First-principles data

Task: estimate the r²SCAN, against HSE06's band edges result for the point defect Co_{Ga} in ordered AgGaSe₁.₅S₀.₅ [C2].
Answer: defect's acceptor level, above the valence-band top 0.63 eV, defect's deepest level, from the nearer band edge 0.63 eV, peak of the defect's emission 0.90 eV and defect's classical barrier to capture 1.62 eV